Computed values

When the (10-11) LaZnAsO surface (R-3m, No. 166) (Zn termination above As and O, from the bulk band edges) is calculated with DFT (r2SCAN), the ionization energy is 3.9 eV. We ran DFT (r2SCAN) on a randomly mixed alloy of Ti2Al0.75Ga0.25C (P6_3/mmc, No. 194) and found that its formation energy is -0.8 eV per atom.